Task: estimate the HSE06 result for gallium chromium fluoride (GaCrF₄) (C2/c).
Answer: calculated smallest direct gap 2.65 eV

Task: estimate the r2SCAN result for yttrium nickel rhodium germanide (YNiRhGe₂) (I-4m2).
Answer: ρλ figure of merit along the worst transport axis 21.2 ×10⁻¹⁶ Ω m²

Q: What does r2SCAN give for strontium magnesium germanide (SrMgGe) (Pnma)?
A: The bandgap pressure coefficient αP is -34.4 meV/GPa, the calculated dE_g/d ln V is 1.46 eV, the calculated V(∂Eg^dir/∂V) is 0.63 eV and the inverse volume compressibility is 42.4 GPa.

Task: estimate the HSE06 result for copper iridium oxide (CuIr₂O₆) (P4₂/mnm).
Answer: calculated smallest direct gap 0.51 eV

Q: What does r2SCAN give for strontium aluminum oxide (SrAl₂O₄) (P6₁22)?
A: The magnitude of the Al quadrupole coupling constant is 2.66 MHz and the highest nuclear quadrupole resonance frequency of aluminum is 0.784 MHz.

Q: What does HSE06 give for KLiSrCl4 (P21/m)?
A: The calculated smallest direct gap is 6.45 eV and the calculated Eg^SOC is 6.45 eV.

Q: What does r2SCAN give for the Zr-Ta-Co compound Zr₃TaCo₈ (R3m)?
A: The N_4d(EF) of Zr in states/(eV·Zr atom) is 0.78, the N_5d(EF) of Ta in states/(eV·Ta atom) is 1.59 and the N_3d(EF) of Co in states/(eV·Co atom) is 0.48.

Task: estimate the r2SCAN result for Ca2NiPt4Ge3 (P-4m2).
Answer: imaginary part of the interband dielectric function at 0.5 eV 72, imaginary part of the interband dielectric function at 0.75 eV 34, imaginary part of the interband dielectric function at 1 eV 30, imaginary part of the interband dielectric function at 1.25 eV 26, imaginary part of the interband dielectric function at 1.5 eV 27 and imaginary part of the interband dielectric function at 2 eV 15

Task: estimate the r2SCAN result for NaCu3TiS4 (P-43m).
Answer: principal EFG component Vzz at the S site -5.24 ×10²¹ V/m², electric field gradient asymmetry η at the sulfur nucleus 0.00, magnitude of the S quadrupole coupling constant 8.80 MHz and highest nuclear quadrupole resonance frequency of sulfur 4.40 MHz

Q: What does r2SCAN give for the Ti-Fe-Rh compound TiFe₃Rh₄ (P4/mmm)?
A: The reflectance at a wavelength of 450 nm is 62 %, the reflectance at a wavelength of 550 nm is 63 %, the reflectance at a wavelength of 633 nm is 60 % and the reflectance at a wavelength of 650 nm is 59 %.

Q: What does r2SCAN+rVV10 give for C₉H₁₃N₃O₃ (P-1)?
A: The splitting of the top two valence bands is 0.00 eV.

Q: What does r2SCAN+rVV10 shifted to the HSE06 gap give for thallium lanthanum neptunium sulfide (Tl₄La₃NpS₈) (R-3m)?
A: The calculated absorption onset relative to the band gap is 0.02 eV, the energy at which direct absorption first reaches 10 per micrometre is 2.75 eV, the direct optical absorption coefficient α at λ = 589 nm is 0.00 per μm and the limiting efficiency of a 0.5-micrometre-thick solar cell based on the direct absorption spectrum is 13.4 %.